PBEsol+U run on ErIrSi3 in I4mm, tetragonal finished: calculated band gap = 0.0 eV